rev-vdW-DF2 predicts that Al(CH3)* on Al-terminated Ni2Al3(10-11) (remark: this method missed its lab check) has an E_f [reference phases: Al(s), CH4(g), H2(g)] of -0.04 eV.